Simulation summary

According to HSEsol, Al<sub>2</sub>Mo<sub>2</sub>Ti (P4/mbm) (biaxially strained by -3.6% in the (110) plane) has a near-Fermi-level density of states (DOS, window half-width ≈ 0.2 eV) of 0.190 states/eV per atom, an E<sub>strain</sub> of 54.53 meV per atom and a mean in-plane stress σ<sub>∥</sub> (positive = tensile) of -17.10 GPa.
At the MS-PBEl level, PbFe<sub>3</sub> (P6<sub>3</sub>/mmc) (keeping the Fe<sub>3</sub>Sn lattice) shows a near-Fermi-level density of states (DOS, window half-width ≈ 0.2 eV) of 0.595 states/eV per atom, a near-E<sub>F</sub> spin polarization of -22.31 % and a largest on-site spin moment of 2.552 μ_B.
At the HSE12s level, CoFe<sub>2</sub> (P-3m1) (biaxially strained by +1.2% in the (0001) plane) shows a near-Fermi-level density of states (DOS, window half-width ≈ 0.2 eV) of 0.388 states/eV per atom, a near-E<sub>F</sub> spin polarization of -49.27 % and a largest on-site spin moment of 3.191 μ_B.
At the r2SCAN-L level, Ti2W5 (C2/m) shows a near-Fermi-level density of states (DOS, window half-width ≈ 0.2 eV) of 0.812 states/eV per atom.
At the GGA-PBEsol level, YGe<sub>2</sub> (P6/mmm) (keeping the YSi<sub>2</sub> lattice) shows a near-Fermi-level density of states (DOS, window half-width ≈ 0.2 eV) of 0.535 states/eV per atom and a ⟨v<sub>F</sub>⟩ of 7.046 10⁵ m/s.
At the SCAN level, CuMgSTe (P4/mmm) (external pressure of 3 GPa) shows a near-Fermi-level density of states (DOS, window half-width ≈ 0.2 eV) of 0.379 states/eV per atom and a ⟨v<sub>F</sub>⟩ of 5.403 10⁵ m/s.
According to DFT-LDA, CTe2 (Cmce) (remark: doubtful: it relaxed to a cell whose proportions differ from the given one's by over 8%) has a near-Fermi-level density of states (DOS, window half-width ≈ 0.2 eV) of 0.102 states/eV per atom.
According to HSE, AuAgTa<sub>6</sub> (Pm-3) has a near-Fermi-level density of states (DOS, window half-width ≈ 0.2 eV) of 0.926 states/eV per atom.
At the r2SCAN+SOC level, Pt<sub>8</sub>Rh (I4/mmm) (uniaxially strained by +0.75% along [001]) shows a near-Fermi-level density of states (DOS, window half-width ≈ 0.2 eV) of 1.660 states/eV per atom, an E<sub>strain</sub> of 0.487 meV per atom and a stress along the uniaxial loading direction (positive for tension) of 1.248 GPa.
According to r2SCAN+D3(BJ), Mo2VS3Se3 (Cm) has a near-Fermi-level density of states (DOS, window half-width ≈ 0.2 eV) of 0.386 states/eV per atom.
According to optB86b-vdW, Sn<sub>2</sub>Rh (I4/mcm) (biaxially strained by -1% in the (110) plane) has a near-Fermi-level density of states (DOS, window half-width ≈ 0.2 eV) of 0.395 states/eV per atom.
According to vdW-DF, HfZnBi (I4/mmm) (+3% shear strain between [110] and [001]) has a near-Fermi-level density of states (DOS, window half-width ≈ 0.2 eV) of 0.455 states/eV per atom.
According to GGA-PBEsol, Zr5Mn4Ru (P4/mmm) (on the lattice of Nb5Mn4Ru) (remark: doubtful) has a near-Fermi-level density of states (DOS, window half-width ≈ 0.2 eV) of 0.941 states/eV per atom and a near-E<sub>F</sub> spin polarization of -25.69 %.
According to r²SCAN, Ti<sub>2</sub>Nb<sub>3</sub>Ta<sub>2</sub> (R-3m) (keeping the Ta<sub>2</sub>W<sub>3</sub>Ti<sub>2</sub> lattice) has a near-Fermi-level density of states (DOS, window half-width ≈ 0.2 eV) of 1.550 states/eV per atom.
According to mTASK, Ti<sub>2</sub>MgHfAs<sub>2</sub> (I4mm) (remark: doubtful: the average over energy may be far from the value at the Fermi level itself, and can even change the other way) has a near-Fermi-level density of states (DOS, window half-width ≈ 0.2 eV) of 0.750 states/eV per atom.
At the HSE level, MgLaCa (I4mm) shows a near-Fermi-level density of states (DOS, window half-width ≈ 0.2 eV) of 0.815 states/eV per atom and a ⟨v<sub>F</sub>⟩ of 3.492 10⁵ m/s.
According to r²SCAN, Nb5MoSn2 (P-4m2) (-3% biaxial strain in the (001) plane) has a near-Fermi-level density of states (DOS, window half-width ≈ 0.2 eV) of 0.788 states/eV per atom, an E<sub>strain</sub> of 39.14 meV per atom and a mean in-plane stress σ<sub>∥</sub> (positive = tensile) of -12.15 GPa.
At the WC level, GaAgSe<sub>2</sub> (R-3m) shows a near-Fermi-level density of states (DOS, window half-width ≈ 0.2 eV) of 0.079 states/eV per atom.
At the v2-sregTM level, Co<sub>2</sub>N (P4<sub>2</sub>/mnm) shows a near-Fermi-level density of states (DOS, window half-width ≈ 0.2 eV) of 0.868 states/eV per atom.
According to HSE, L10 AuCu (P4/mmm) (-3% biaxial strain in the (100) plane) has a near-Fermi-level density of states (DOS, window half-width ≈ 0.2 eV) of 0.209 states/eV per atom, a ⟨v<sub>F</sub>⟩ of 13.18 10⁵ m/s and a mean in-plane stress σ<sub>∥</sub> (positive = tensile) of -4.516 GPa.
At the vdW-DF3-opt2 level, NaCl-type CdTe shows a near-Fermi-level density of states (DOS, window half-width ≈ 0.2 eV) of 0.488 states/eV per atom and a ⟨v<sub>F</sub>⟩ of 5.593 10⁵ m/s.
According to HSE, La<sub>3</sub>O (P6<sub>3</sub>22) has a near-Fermi-level density of states (DOS, window half-width ≈ 0.2 eV) of 0.979 states/eV per atom.
According to SOGGA, Ca6AlSnO2 (Fm-3m) (-1.5% biaxial strain in the (001) plane) has a near-Fermi-level density of states (DOS, window half-width ≈ 0.2 eV) of 0.562 states/eV per atom, an E<sub>strain</sub> of 2.999 meV per atom and a mean in-plane stress σ<sub>∥</sub> (positive = tensile) of -1.471 GPa.
According to optB86b-vdW, Ga<sub>4</sub>Fe<sub>5</sub>Mn (P4/mmm) has a near-Fermi-level density of states (DOS, window half-width ≈ 0.2 eV) of 1.169 states/eV per atom, a near-E<sub>F</sub> spin polarization of -21.67 % and a largest on-site spin moment of 2.000 μ_B.
At the GGA-PBEsol level, AgPtF<sub>6</sub> (R-3) shows a near-Fermi-level density of states (DOS, window half-width ≈ 0.2 eV) of 0.976 states/eV per atom.
According to r²SCAN, PtHf<sub>3</sub> (Pm-3n) has a near-Fermi-level density of states (DOS, window half-width ≈ 0.2 eV) of 1.070 states/eV per atom.
According to r²SCAN, CuAu<sub>3</sub> (Pmmn) has a near-Fermi-level density of states (DOS, window half-width ≈ 0.2 eV) of 0.294 states/eV per atom, a Voigt–Reuss–Hill shear modulus of 20.40 GPa, a VRH Young's modulus of 58.59 GPa, a polycrystalline Poisson's ratio ν (Hill average) of 0.436, a polycrystalline P-wave velocity of 3.271 km/s and a transverse acoustic velocity v<sub>T</sub> in polycrystalline form of 1.102 km/s.
According to DFT-LDA, PuRh3 (Pm-3m) has a near-Fermi-level density of states (DOS, window half-width ≈ 0.2 eV) of 4.176 states/eV per atom and a ⟨v<sub>F</sub>⟩ of 1.013 10⁵ m/s.
According to GGA-PBEsol, MnFeZrGe2 (I-4m2, no. 119) (under 1.5 GPa) has a near-Fermi-level density of states (DOS, window half-width ≈ 0.2 eV) of 0.649 states/eV per atom, a near-E<sub>F</sub> spin polarization of -31.27 % and a largest on-site spin moment of 2.234 μ_B.
At the AM05 level, ReTa<sub>2</sub> (I4/mmm) (keeping the Ta<sub>2</sub>Cr lattice) shows a near-Fermi-level density of states (DOS, window half-width ≈ 0.2 eV) of 0.334 states/eV per atom and a ⟨v<sub>F</sub>⟩ of 8.145 10⁵ m/s.
At the r²SCAN level, Cu5Sn (R32) (+1.5% shear strain between [1-100] and [0001]) shows a near-Fermi-level density of states (DOS, window half-width ≈ 0.2 eV) of 0.271 states/eV per atom, an E<sub>strain</sub> of 0.454 meV per atom and a τ of 0.752 GPa.
According to SCAN, VPt4Ge3 (I4/mmm) (on the lattice of VRu4Ge3) has a near-Fermi-level density of states (DOS, window half-width ≈ 0.2 eV) of 0.395 states/eV per atom, a near-E<sub>F</sub> spin polarization of 24.98 % and a largest on-site spin moment of 1.857 μ_B.